Simulation summary

Q: What does r²SCAN give for Sc on In's site in InAl3P4 (P-43m) (an ordered alloy)?
A: The minimum Sc–P interatomic distance in charge state 0 is 2.54 Å and the Sc displacement from the ideal lattice site, charge state 0 is 0.01 Å.